Task: estimate the r2SCAN+U+rVV10 result for ordered Rb0.5Na0.5CoCl3 (C2/c).
Answer: Na quadrupolar coupling constant CQ (absolute value) 3.16 MHz, highest pure quadrupole resonance frequency of sodium 1.64 MHz, electric field gradient Vzz at Co 5.75 ×10²¹ V/m², Co quadrupolar asymmetry parameter ηQ 0.20, Co quadrupolar coupling constant CQ (absolute value) 58.4 MHz and highest pure quadrupole resonance frequency of cobalt 12.5 MHz

Q: What does r2SCAN+U give for RbBaPuO4 (I4mm)?
A: The Ba quadrupolar coupling constant CQ (absolute value) is 45.5 MHz and the highest pure quadrupole resonance frequency of barium is 22.7 MHz.

Q: What does r2SCAN meta-GGA give for KCrUO6(NO3) (P21/c)?
A: The N quadrupolar coupling constant CQ (absolute value) is 0.316 MHz and the highest pure quadrupole resonance frequency of nitrogen is 0.254 MHz.

Q: What does r2SCAN+rVV10 give for ordered Cs0.5K0.5CdAs (P4mm)?
A: The K quadrupolar coupling constant CQ (absolute value) is 2.55 MHz, the highest pure quadrupole resonance frequency of potassium is 1.28 MHz, the electric field gradient Vzz at Cd is 0.95 ×10²¹ V/m² and the Cd quadrupolar asymmetry parameter ηQ is 0.88.

Q: What does r2SCAN+rVV10 give for KIO2Cl2 (Cmcm)?
A: The I quadrupolar coupling constant CQ (absolute value) is 893 MHz, the highest pure quadrupole resonance frequency of iodine is 258 MHz, the electric field gradient Vzz at Cl is 18.7 ×10²¹ V/m², the Cl quadrupolar asymmetry parameter ηQ is 0.03, the Cl quadrupolar coupling constant CQ (absolute value) is 36.9 MHz and the highest pure quadrupole resonance frequency of chlorine is 18.5 MHz.

Task: estimate the r2SCAN meta-GGA result for Cs2Na2BaF7 (C2/m).
Answer: Na quadrupolar coupling constant CQ (absolute value) 1.74 MHz, highest pure quadrupole resonance frequency of sodium 0.942 MHz, electric field gradient Vzz at Ba 9.21 ×10²¹ V/m², Ba quadrupolar asymmetry parameter ηQ 0.27, Ba quadrupolar coupling constant CQ (absolute value) 52.5 MHz and highest pure quadrupole resonance frequency of barium 26.6 MHz

Task: estimate the r2SCAN meta-GGA result for Hf2Au2Al (Cmmm).
Answer: Al quadrupolar coupling constant CQ (absolute value) 5.62 MHz and highest pure quadrupole resonance frequency of aluminum 1.69 MHz

Q: What does r2SCAN meta-GGA give for Gd2CoGa8 (P4/mmm)?
A: The Co quadrupolar coupling constant CQ (absolute value) is 10.1 MHz and the highest pure quadrupole resonance frequency of cobalt is 2.14 MHz.

Q: What does r2SCAN meta-GGA give for HfTi2O6 (C2/m)?
A: The Ti quadrupolar coupling constant CQ (absolute value) is 18.4 MHz and the highest pure quadrupole resonance frequency of titanium is 3.76 MHz.

Task: estimate the r2SCAN meta-GGA result for Hf2TiInC (P4/mmm).
Answer: Ti quadrupolar coupling constant CQ (absolute value) 73.0 MHz, highest pure quadrupole resonance frequency of titanium 15.6 MHz, electric field gradient Vzz at In -2.70 ×10²¹ V/m², In quadrupolar asymmetry parameter ηQ 0.00, In quadrupolar coupling constant CQ (absolute value) 50.3 MHz and highest pure quadrupole resonance frequency of indium 8.39 MHz

Task: estimate the r2SCAN meta-GGA result for Mn5GeB2 (I4/mcm).
Answer: B quadrupolar coupling constant CQ (absolute value) 0.353 MHz and highest pure quadrupole resonance frequency of boron 0.179 MHz

Task: estimate the r2SCAN+U result for Mg2NiO3 (Immm).
Answer: Ni quadrupolar coupling constant CQ (absolute value) 0.748 MHz and highest pure quadrupole resonance frequency of nickel 0.406 MHz

Q: What does r2SCAN meta-GGA give for Ni5Cu2Al (Pbam)?
A: The Al quadrupolar coupling constant CQ (absolute value) is 2.81 MHz and the highest pure quadrupole resonance frequency of aluminum is 0.814 MHz.

Q: What does r2SCAN+rVV10 give for GdOI (P4/nmm)?
A: The O quadrupolar coupling constant CQ (absolute value) is 0.311 MHz, the highest pure quadrupole resonance frequency of oxygen is 0.093 MHz, the electric field gradient Vzz at I is -4.97 ×10²¹ V/m², the I quadrupolar asymmetry parameter ηQ is 0.00, the I quadrupolar coupling constant CQ (absolute value) is 82.6 MHz and the highest pure quadrupole resonance frequency of iodine is 24.8 MHz.

Task: estimate the r2SCAN meta-GGA result for Ru3Al2Ge (Cmmm).
Answer: Ge quadrupolar coupling constant CQ (absolute value) 11.5 MHz and highest pure quadrupole resonance frequency of germanium 1.84 MHz

Task: estimate the r2SCAN+rVV10 result for ordered Rb0.5K1.5InBr3 (C2/m).
Answer: In quadrupolar coupling constant CQ (absolute value) 7.99 MHz and highest pure quadrupole resonance frequency of indium 1.33 MHz

Q: What does r2SCAN+rVV10 give for Co(BrO4)2·6H2O (P-3m1)?
A: The H quadrupolar coupling constant CQ (absolute value) is 0.271 MHz, the highest pure quadrupole resonance frequency of hydrogen is 0.211 MHz, the electric field gradient Vzz at Br is -0.64 ×10²¹ V/m², the Br quadrupolar asymmetry parameter ηQ is 0.00, the Br quadrupolar coupling constant CQ (absolute value) is 4.79 MHz and the highest pure quadrupole resonance frequency of bromine is 2.40 MHz.

Task: estimate the r2SCAN meta-GGA result for MoZnGa2 (I4/mmm).
Answer: Zn quadrupolar coupling constant CQ (absolute value) 21.8 MHz, highest pure quadrupole resonance frequency of zinc 6.53 MHz, electric field gradient Vzz at Ga -5.16 ×10²¹ V/m², Ga quadrupolar asymmetry parameter ηQ 0.00, Ga quadrupolar coupling constant CQ (absolute value) 21.3 MHz and highest pure quadrupole resonance frequency of gallium 10.7 MHz

Task: estimate the r2SCAN meta-GGA result for MnCoZn (P3m1).
Answer: Co quadrupolar coupling constant CQ (absolute value) 37.3 MHz, highest pure quadrupole resonance frequency of cobalt 7.99 MHz, electric field gradient Vzz at Zn 3.54 ×10²¹ V/m², Zn quadrupolar asymmetry parameter ηQ 0.00, Zn quadrupolar coupling constant CQ (absolute value) 10.4 MHz and highest pure quadrupole resonance frequency of zinc 3.13 MHz

Q: What does r2SCAN meta-GGA give for MgAu7Al2 (I4/mmm)?
A: The Al quadrupolar coupling constant CQ (absolute value) is 2.74 MHz and the highest pure quadrupole resonance frequency of aluminum is 0.823 MHz.

Q: What does r2SCAN+rVV10 give for RbBSe3 (P21/c)?
A: The B quadrupolar coupling constant CQ (absolute value) is 0.316 MHz and the highest pure quadrupole resonance frequency of boron is 0.159 MHz.

Task: estimate the r2SCAN meta-GGA result for MgNiAs (P4/nmm).
Answer: Ni quadrupolar coupling constant CQ (absolute value) 7.87 MHz, highest pure quadrupole resonance frequency of nickel 3.94 MHz, electric field gradient Vzz at As -6.34 ×10²¹ V/m², As quadrupolar asymmetry parameter ηQ 0.00, As quadrupolar coupling constant CQ (absolute value) 47.7 MHz and highest pure quadrupole resonance frequency of arsenic 23.8 MHz

Q: What does r2SCAN meta-GGA give for Sc2RuCu2 (I4/mmm)?
A: The Ru quadrupolar coupling constant CQ (absolute value) is 39.8 MHz, the highest pure quadrupole resonance frequency of ruthenium is 11.9 MHz, the electric field gradient Vzz at Cu is 0.41 ×10²¹ V/m², the Cu quadrupolar asymmetry parameter ηQ is 0.00, the Cu quadrupolar coupling constant CQ (absolute value) is 2.17 MHz and the highest pure quadrupole resonance frequency of copper is 1.09 MHz.

Q: What does r2SCAN meta-GGA give for Ba2Mg2Zn15 (R-3m)?
A: The Mg quadrupolar coupling constant CQ (absolute value) is 2.08 MHz and the highest pure quadrupole resonance frequency of magnesium is 0.623 MHz.